monoclinic HfO2(001) on amorphous SiO2, Hf atom (bonded to 5 O at 1.98 to 2.26 Å and 1 Hf at 3.23 Å; 1.8 Å from the defect's centre; 1.6 Å into the monoclinic HfO2 from the interface) at an O vacancy (charge 0; 0.8 Å into the monoclinic HfO2 from the interface) in a stack by r2SCAN ΔSCF on HSE06 geometries (remark: atoms' shifts narrowly missed their lab check; one small model of the interface; the frozen core made Hf's shifts 21% too large in test molecules) -> XPS binding-energy shift of Hf 4f from the same atom's defect-free value -0.11 eV